First-principles data

crystal	symmetry	case	functional	remark	result
CsLiSnN2	P-4m2	-	PBE+D3	-	calculated smallest direct gap 0.867 eV
Zr7Co6	R-3m	-	MACE-MPA-0 (machine-learned potential)	-	bulk modulus 136 GPa
Cr2ZrTiN4	Pmm2	-	LDA	-	density of states within about 0.2 eV of the Fermi level 0.308 states/eV per atom; spin polarisation near the Fermi level -34.98 %; largest spin moment on one atom 2.041 μB
CrGa2B2	Imm2	-	RPBE	doubtful: the gap is so narrow that the bands may be crossed or inverted	calculated band gap 0.1 eV
GeSiCSn	P3m1	+3.6% uniaxial deformation along [0001]	PBEsol	-	density of states within about 0.2 eV of the Fermi level 0.116 states/eV per atom; energy relative to the unstrained cell 15.90 meV/atom; uniaxial stress, positive in tension 7.408 GPa
Li2MnMo3O8	P63mc	-	MACE-MPA-0 (machine-learned potential)	doubtful: it relaxed to a cell whose proportions differ from the given one's by over 8%	elastic constant C44 16.04 GPa; Poisson's ratio (Hill average) 0.368; longitudinal speed of sound in a polycrystal 5.403 km/s; transverse speed of sound in a polycrystal 2.466 km/s; elastic Debye temperature 356.6 K
TaSnS4	P-3m1	-	r2SCAN	doubtful	density of states within about 0.4 eV of the Fermi level 0.354 states/eV per atom
Fe2Mn3Ni3	P-4m2	on the lattice of Fe2Pt3Ni3	vdW-DF-cx	-	density of states within about 0.2 eV of the Fermi level 1.254 states/eV per atom; spin polarisation near the Fermi level -17.83 %; largest spin moment on one atom 3.235 μB